Simulation summary

Task: estimate the HSE06 hybrid DFT result for H interstitial near the interface of SiO₂ on both c-plane faces of 4H-SiC (model no. 3) (5.0 Å into a-SiO₂ from interface 1 (Si-face 4H-SiC(0001)/SiO₂), coordinated by 1 O in charge state +1, by 1 Si in charge state -1) (remark: one site in one model; this method missed its lab check).
Answer: position of the +1/-1 charge transition level relative to the valence-band maximum of 4H-SiC 2.06 eV, (+1/-1) level below E_C of 4H-SiC 1.07 eV, thermodynamic charge-state transition energy (+1/-1) measured from the valence band top of amorphous SiO₂ 4.73 eV and energy from the +1/-1 transition level up to the amorphous SiO₂ CBM 2.74 eV